Computed values

YCu4Ga6 (P-6m2, #187), substitutional aluminum on the gallium site (12-fold site), on 1 of 18 sublattice sites by MS0 (remark: doubtful: it includes the strain energy of another functional's geometry) -> substitution energy -0.1 eV
Ru2Al3 (I4/mmm, #139), substitutional antimony on the ruthenium site, on 1 of 10 sublattice sites by DFT (PBEsol) -> substitution energy 3.1 eV
MgCN2 (R-3m, #166), substitutional manganese on the magnesium site, on 1 of 8 sublattice sites by DFT (PBEsol) -> substitution energy 2.7 eV
In3GaAs2Sb2 (Pmm2, #25), substitutional tin on the antimony site, on 1 of 8 sublattice sites by r2SCAN meta-GGA (remark: doubtful) -> substitution energy 1.0 eV
ZrSnS4 (P21, #4), substitutional vanadium on the zirconium site, on 1 of 4 sublattice sites by r2SCAN meta-GGA -> substitution energy 2.8 eV
TaMoN (P4/nmm), Cd substituting for Ta, 1 in 8 by optB88-vdW (remark: doubtful: it includes the strain energy of another functional's geometry) -> substitution energy 3.6 eV
B2 IrAl (Pm-3m, #221), substitutional nickel on the iridium site, on 1 of 16 sublattice sites by r²SCAN-L (remark: doubtful) -> substitution energy 0.8 eV
PtAu2Zn (P4mm, #99), substitutional nickel on the zinc site, on 1 of 8 sublattice sites by mBEEF (remark: doubtful: it includes the strain energy of another functional's geometry) -> substitution energy 0.8 eV
Sb4AsTe7 (P-3m1, #164), substitutional germanium on the arsenic site, on 1 of 4 sublattice sites by PBEsol+D3(BJ) (remark: doubtful: it includes the strain energy of another functional's geometry) -> substitution energy -0.6 eV
Ruddlesden-Popper K3Ni2F7, substitutional barium on the potassium site (9-fold site), on 1 of 6 sublattice sites by HSE06 hybrid DFT (remark: not the ground state; doubtful: it includes the strain energy of another functional's geometry) -> substitution energy -0.2 eV
Mg7Sb (P-6m2, #187), substitutional indium on the magnesium site (site 2 of 3), on 1 of 42 sublattice sites by AM05 (remark: doubtful) -> substitution energy -0.3 eV
Fe2AlB2 (Cmmm, #65), substitutional manganese on the iron site, on 1 of 10 sublattice sites by DFT (PBEsol) -> substitution energy -0.1 eV
Ti2Pd3Te8Se2 (P3m1), Nb substituting for Ti (next to 3 Se and 3 Te), 1 in 6 by rVV10 -> substitution energy 1.2 eV
BiRhF6 (R-3), Pt substituting for Rh, 1 in 4 by r²SCAN+rVV10 -> substitution energy 2.3 eV
SrAgCu2Sb2 (P-3m1, #164), substitutional indium on the antimony site, on 1 of 8 sublattice sites by vdW-DF3-opt1 (remark: doubtful: it includes the strain energy of another functional's geometry) -> substitution energy 0.5 eV
CaPt4Al6 (P-6m2, #187), substitutional indium on the aluminum site (5-fold site), on 1 of 18 sublattice sites by DFT (PBEsol) -> substitution energy 1.1 eV